{"formula": "KScH2F2", "sg": "R3m, no. 160", "xc": "rev-vdW-DF2", "remark": "doubtful", "direction-averaged hole mass mh (harmonic mean) [m_0]": 3.572}
{"formula": "ZnMg3Si2O8", "sg": "R-3m, no. 166", "xc": "DFT-PBEsol", "remark": "doubtful", "direction-averaged hole mass mh (harmonic mean) [m_0]": 1.373}
{"formula": "GaAl2N3", "sg": "P3m1, no. 156", "xc": "AM05", "direction-averaged hole mass mh (harmonic mean) [m_0]": 0.691}
{"formula": "Mo2W2Se7Te", "sg": "Cm, no. 8", "xc": "r2SCAN+rVV10", "direction-averaged hole mass mh (harmonic mean) [m_0]": 0.979}